Interstitial Ti in rutile GeO2 (space group P42/mnm) was studied in r2SCAN with HSE06 band edges (remark: a lower state may be missing; an unsure finite-size correction; such peaks were too low in GaN), where its photoluminescence peak energy for radiative recombination of a valence-band hole with the defect in charge state +2 equals 0.87 eV.
Within r2SCAN with HSE06 band edges + a polaron self-interaction correction, a substitutional hafnium impurity at the indium site in InAl3P4 (space group P-43m, No. 215) (alloy with an ordered atomic arrangement) (remark: such peaks were too low in GaN; this method missed its lab check on levels) is found to have a photoluminescence peak energy for radiative recombination of a valence-band hole with the defect in charge state 0 of 1.77 eV.